DFT results

DFT (PBEsol) gives chalcostibite CuSbS2 (ε_biax = -2.4% in the (001) plane, all other strains zero) an energy relative to the unstrained cell of 11.22 meV/atom and a mean in-plane stress, positive in tension of -3.981 GPa.
rigid-ion Morse (force field) gives CaAl2O4 (space group P21/m) (+2.4% uniaxial strain along [100], other dimensions held) an energy relative to the unstrained cell of 6.887 meV/atom and a uniaxial stress, positive in tension of 8.757 GPa.
r2SCAN+D3(BJ)-ATM gives 2H-ScCuO2 (ε_[1-100] = -2%, uniaxial) an energy relative to the unstrained cell of 3.016 meV/atom and a uniaxial stress, positive in tension of -3.825 GPa.
MACE-MPA-0 (machine-learned potential) gives La4Mg3Ga (space group R-3m, no. 166) (uniaxial ε_[1-100] = +3%, ε_⊥ = 0) an energy relative to the unstrained cell of 5.734 meV/atom and a uniaxial stress, positive in tension of 1.981 GPa.
WC predicts that BeZnS2 (space group P-4m2, no. 115) (ε_biax = +3% in the (001) plane, all other strains zero) has an energy relative to the unstrained cell of 16.37 meV/atom and a mean in-plane stress, positive in tension of 5.122 GPa.
OFR2 predicts that V5Mo (space group P-3m1) (+2.4% biaxial strain in the (0001) plane) (remark: doubtful) has an energy relative to the unstrained cell of 6.140 meV/atom.
PET-OMAD-S (machine-learned potential) predicts that Ga3AlP2Sb2 (space group R3m, no. 160) (ε_[11-20] = +1.2%, uniaxial) has an energy relative to the unstrained cell of 0.835 meV/atom and a uniaxial stress, positive in tension of 0.916 GPa.
optB86b-vdW gives In2Al2P3As (space group R3m) (+3% biaxial strain in the (0001) plane) an energy relative to the unstrained cell of 18.37 meV/atom and a mean in-plane stress, positive in tension of 3.953 GPa.
r2SCAN+D3(BJ)-ATM predicts that Li2RaGeSe4 (space group I-42m, no. 121) (ε_biax = +1.6% in the (001) plane, all other strains zero) has an energy relative to the unstrained cell of 3.808 meV/atom and a mean in-plane stress, positive in tension of 1.385 GPa.
DFT (PBEsol) predicts that Zr3N4 (space group R-3m, no. 166) (ε_biax = +1.6% in the (0001) plane, all other strains zero) has an energy relative to the unstrained cell of 10.69 meV/atom and a mean in-plane stress, positive in tension of 8.717 GPa.
PET-OMAD-S (machine-learned potential) gives CsRbMg3SiAs4 (space group P2, no. 3) (under +4.5% shear between [010] and [100]) an energy relative to the unstrained cell of 4.142 meV/atom and a shear stress of 1.089 GPa.
PBEsol+D3 predicts that zinc-blende HgSe (space group F-43m, no. 216) ((110)-plane biaxial strain: -1%) has an energy relative to the unstrained cell of 1.323 meV/atom and a mean in-plane stress, positive in tension of -0.680 GPa.